Computed values

Within SevenNet-l3i5 (machine-learned potential), AgAuCuZn (Pmmm, #47) is found to have a formation energy per atom of -0.09 eV per atom.
PtSi2 (Pnnm) was studied in r²SCAN+rVV10, where its formation energy per atom equals -0.42 eV per atom.
CHfRu (P-62m, #189) was studied in WC (remark: doubtful: it includes the strain energy of another functional's geometry), where its formation energy per atom equals -0.33 eV per atom.
Within DFT-PBEsol, Ba2CuPdSn6 (Amm2) is found to have a formation energy per atom of -0.59 eV per atom.
Within PET-OMAD-S (machine-learned potential), TaNbAs2 (Imm2) is found to have a formation energy per atom of -0.67 eV per atom.
NaCl-type GaN was studied in WC, where its formation energy per atom equals -0.32 eV per atom. Experiment gives GaN (P63mc) a formation enthalpy of -37.7 kcal/mol (N2 equilibrium pressure).
CdHg2Te3 (Imm2, #44) was studied in r²SCAN+SOC (remark: doubtful: it includes the strain energy of another functional's geometry), where its formation energy per atom equals -0.34 eV per atom.
MoS3TeZr (P3m1, #156) was studied in rVV10, where its formation energy per atom equals -0.86 eV per atom.